gas-phase dissociative ionization e⁻ + Htriaz → (CH3)2CHNHNNC(CH3)2 + H⁺ + 2 e⁻, parent molecule: 1,3-diisopropyltriazene by B2GP-PLYP-D3(BJ)//ωB97X-D3(BJ) (remark: this method's mean absolute error is over its lab check's limit) => thermochemical threshold energy at 0 K 16.86 eV
C2H5 adsorbed on the Si-terminated CoSi2(111) surface by RPBE//rev-vdW-DF2 (remark: the same calculation in rev-vdW-DF2 missed its lab check) => formation energy (against CH4(g) and H2(g)) 1.38 eV
free pair of neutral silicon and lutetium atoms, lowest electronic state found by scalar-relativistic r2SCAN => highest occupied orbital energy (1.2 Å apart) -3.77 eV, highest occupied orbital energy (1.3 Å apart) -3.84 eV, highest occupied orbital energy (1.4 Å apart) -3.92 eV, highest occupied orbital energy (1.5 Å apart) -4.00 eV, highest occupied orbital energy (1.6 Å apart) -4.10 eV, highest occupied orbital energy (1.8 Å apart) -4.36 eV
amorphous indium gallium zinc oxide (In:Ga:Zn = 4:1:1 in atomic ratio) with interstitial chlorine, at a site where it rests at charge -1 as a chloride ion, with Cl bonded to Zn at 2.31 Å, Zn at 2.52 Å, In at 2.63 Å, Fermi level at the conduction band minimum, against ½Cl2 by HISS (remark: a learned potential made the glass; not checked against measurements; one site in one model; includes a lasting rearrangement of the glass) => formation energy (charge -1) -1.71 eV
amorphous oxide with a metal composition of In:Ga:Zn = 2:1:1, O atom (bonded to 1 In and 3 Zn; 3.19 Å from the defect) at an O vacancy (charge +2; the missing O was bonded to 1 In, 1 Ga and 2 Zn; nearest metals Zn at 1.9 Å, Ga at 2.0 Å, In at 2.0 Å, Zn at 2.7 Å and Zn at 3.7 Å) by r²SCAN (remark: not checked against measurements; a learned potential made the glass; includes a lasting rearrangement of the glass; without the cell's charged background, about 0.2 eV higher per unit of positive charge; with the core hole its sign may differ) => initial-state O 1s binding-energy shift (relative to its element's mean in the defect-free film) -0.08 eV, initial-state O 1s binding-energy shift (relative to the same atom without the defect) 0.01 eV
gas-phase dissociation TeMe(vinyl) → TeMe + C2H3 by r2SCAN-D4//ωB97X-D3(BJ) (remark: not checked against measurements) => bond dissociation energy at 0 K 2.48 eV
amorphous oxide with a metal composition of In:Ga:Zn = 1:3:6, Ga atom (neighbours O at 1.82, 1.82 and 1.86 Å; nearest metal Ga at 2.63 Å; 2.13 Å from the defect) at an O vacancy (charge +1; the missing O was bonded to 2 Ga and 1 Zn; nearest metals Ga at 1.1 Å, Ga at 2.1 Å, Zn at 2.4 Å, Zn at 3.1 Å and Zn at 3.6 Å) by r²SCAN (remark: a learned potential made the glass; this form is never the stable one in HSE06) => net s spin on the atom (in its PAW sphere) 0.038 electrons, net p spin on the atom (in its PAW sphere) 0.085 electrons, net d spin on the atom (in its PAW sphere) 0.019 electrons
0.25 ML O(hcp)/Ru(0001)-(2×2), O atom (bonded to S, and to Ru of the surface) of intact adsorbed MeSO3H, coverage 0.99 per nm² by RPBE ΔSCF on r2SCAN+rVV10 geometries (remark: not checked against measurements; at best metastable, as a reacted form is lower) => core-level O 1s binding-energy shift (relative to O bonded to S in gaseous MeSO3H, after adding the adsorbate-free surface's work function) -1.29 eV
beta-Si3N4 [P63/m], S on N's site, on the 2c site with 3 Si neighbours at a mean 1.73 Å by DD-RSH-CAM (remark: this method missed its lab check) => transition level above valence band (+1/-1) 4.66 eV, transition level below conduction band (+1/-1) 2.22 eV
a Ge vacancy near the interface of SiO2 on Si0.75Ge0.25(001) strained to Si, 0.5 Å into the Si0.75Ge0.25 from interface 1, at a site bonded to 1 Ge + 3 Si by HSE (remark: one site in one model) => net spin moment (charge state -2) 0.00 μB, shortest distance across the vacancy, Si-Ge (charge state -2) 2.34 Å
an isolated pair of neutral Na and Ir atoms, lowest electronic state found, relative to the separate atoms by scalar-relativistic LDA (remark: not checked against measurements; lacks spin-orbit coupling, which matters here) => interaction energy (0.9 Å apart) 150.3 eV, interaction energy (1 Å apart) 93.63 eV, interaction energy (1.1 Å apart) 57.80 eV, interaction energy (1.2 Å apart) 35.44 eV, interaction energy (1.3 Å apart) 21.68 eV, interaction energy (1.4 Å apart) 13.30 eV
cyclo[C(CH2CH3)(SiH)CHCHCHCH](ad) → C2H5C5H4(ad) + SiH(ad) reaction on the Ni termination of δ-Ni2Si(100) (unit cell with b < a < c) by harmonic transition-state theory on r2SCAN+rVV10//rev-vdW-DF2 (remark: the same calculation in rev-vdW-DF2 missed its lab check on barriers) => log10 of the forward rate constant in s⁻¹ (200 °C) 5.6, log10 of the forward rate constant in s⁻¹ (300 °C) 7.0, log10 of the forward rate constant in s⁻¹ (400 °C) 8.0, log10 of the backward rate constant in s⁻¹ (300 °C, per site at unit coverages) 5.2
hydroxylated m-HfO2(-111) with 2.3 terminal and 2.3 bridging OH groups per nm², band of the O-H stretch of OH bonded to two Hf (one mode per cell) at the reacting site after the step OH* + CF3COOH → O2CCF3* + H2O, 1.3 nm² cell by rev-vdW-DF2 (remark: the product may have lower forms) => mean length of the stretching bonds 0.973 Å
polar o-phase (Pca21) HfO2 (100) film with 6 layers of metal ions and vacuum on both sides, polar axis c, 1×2 cell, bare, doped with 2 Y for Hf and 1 O vacancy per 51 Å² cell, dopants in the outermost cation layer by r2SCAN+rVV10 (remark: not checked against measurements; the doped film is only metastable) => mean effective coordination number of Y 4.85, mean bond length of Y 2.233 Å, mean Bader charge of Y 2.23 e, shortest distance from Y to Y 4.32 Å, shortest distance from Y to O vacancy 2.56 Å, mean change in the bond vectors far from the dopants 0.03 Å
overall reaction NbF5(g) + (13/2) SiH2I2(g) = NbSi2(s) + (5/4) SiF4(g) + (13/4) SiI4(g) + (13/2) H2(g) by ωB97M-V with measured sublimation enthalpies and rev-vdW-DF2's formation energy of the solid (remark: this method missed its lab check) => reaction enthalpy at 298 K -4.66 eV
gaseous InMe(NSi2H6), name: (disilylamido)(methyl)indium by ωB97M-V//ωB97X-D3(BJ) (remark: not checked against measurements) => adiabatic ionization energy 6.32 eV